First-principles data

## NaAlNBr (R3m, rhombohedral)
PBE+D3(BJ) results
ρ<sub>calc</sub>: 2.630 g/cm³
⟨d<sub>NN</sub>⟩: 2.109 Å
cell length a: 3.865 Å
cell length c: 21.07 Å
Na-site bond length averaged over the 3 nearest neighbours: 2.319 Å

## Fe2Pd3Ag3 (P4mm), on the lattice of Fe2Co3Ag3
DFT (PBE) results
maximum local spin moment: 3.056 Bohr magnetons

## TaMoS<sub>3</sub>Se (P3m1, trigonal), +1% biaxial strain in the (0001) plane
r2SCAN+D3(BJ) results
cell length a: 3.314 Å
cell length c: 12.37 Å
ρ<sub>calc</sub>: 6.379 g/cm³
⟨d<sub>NN</sub>⟩: 2.463 Å
shortest S–neighbor distance in the first coordination shell: 2.424 Å
maximum distance from S to its first-shell neighbors: 2.466 Å

## AgMo<sub>3</sub> (Pm-3m, cubic)
EAM (force field) results
K<sub>0</sub>: 154 GPa

## tin monoxide, 2D slab, +2% biaxial strain in its plane
DFT (PBEsol) results
minimum optical phonon frequency ω<sub>min</sub> at the Γ point (imaginary modes negative): 103.3 cm-1

## Hf2ZrTiO8 (P1)
DFT (PBEsol) results
cell length a: 5.031 Å
unit cell dimension b: 5.096 Å
cell length c: 5.234 Å
ρ<sub>calc</sub>: 7.832 g/cm³
⟨d<sub>NN</sub>⟩: 2.006 Å

## InGaPAs (R3m, rhombohedral)
GFN1-xTB (tight binding) results
minimum optical phonon frequency ω<sub>min</sub> at the Γ point (imaginary modes negative): 34.84 cm-1

## InGaB<sub>2</sub>N<sub>4</sub> (P-42m, tetragonal)
DFT (PBE) results
V/N: 9.4 Å^3/atom

## In<sub>2</sub>CS (P3m1, trigonal)
PBE0 results
theoretical smallest valence-to-conduction band gap at the same k-point: 1.134 eV

## W<sub>3</sub>MoO<sub>12</sub> (P4/mmm, tetragonal), +0.5% biaxial strain in the (001) plane
DFT (PBEsol) results
energy relative to the unstrained structure: 1.117 meV/atom
average in-plane stress (σ<sub>xx</sub> + σ<sub>yy</sub>)/2 (tensile > 0): 3.284 GPa

## L21 VFe<sub>2</sub>Al
SevenNet-l3i5 (machine-learned potential) results
formation enthalpy: -0.47 eV per atom

## TaAl<sub>5</sub> (R-3c, rhombohedral), +2.25% uniaxial strain along [0001]
DFT (LDA) results
remark: doubtful
energy relative to the unstrained structure: 5.876 meV/atom

## BaSrHfSnO<sub>6</sub> (P4<sub>2</sub>/mmc, tetragonal), -4.5% biaxial strain in the (001) plane
DFT (PBEsol) results
strain along the (001) plane normal: 2.732 %

## RuPtAgAl (P4/nmm, tetragonal)
DFT (PBEsol) results
theoretical band gap: 0.00 eV

## NbZrN<sub>2</sub> (P-6m2, hexagonal)
PET-OMAD-S (machine-learned potential) results
formation enthalpy: -1.64 eV per atom

## zirconium titanate (C2/m, monoclinic), +1.5% biaxial strain in the (010) plane
DFT (PBEsol) results
cell length a: 12.89 Å
unit cell dimension b: 3.820 Å
cell length c: 6.865 Å
ρ<sub>calc</sub>: 4.173 g/cm³
⟨d<sub>NN</sub>⟩: 1.909 Å
shortest O–neighbor distance in the first coordination shell: 1.758 Å
lab value: unstrained ZrTiO4 (orthorhombic, Pbcn): density = 5.15 g/cm³ (theoretical density from unit cell)